Simulation summary

Compound	Method	Remark	Film electronic permittivity (out-of-plane)
tetragonal LaOF(101) on a bcc W(110) substrate	r²SCAN+rVV10	this method missed its lab check	3.42
I-42m Zr3GeO8(101) on monolayer WSe2	r²SCAN+rVV10	this method missed its lab check	4.86
R-3c AlF3(10-14) on Fm-3m Rh(111)	r²SCAN+rVV10	this method missed its lab check	1.99
tetragonal ZrO$_2$(100) (distorted by relaxation) on a fcc Ag(110) substrate	r²SCAN+rVV10	this method missed its lab check	5.26
Fm-3m CaF2(110) on Fm-3m TiN(100)	r²SCAN+rVV10	this method missed its lab check	2.21
c-BN(110) on a cubic NiAl(110) substrate	r²SCAN+rVV10	this method missed its lab check	4.48
Pnma SrHfO3(001) on Im-3m Ta(110)	r²SCAN+rVV10	this method missed its lab check	4.13
Pnma CaZrO3(100) on P42/mnm RuO2(100)	r²SCAN+rVV10	this method missed its lab check	4.32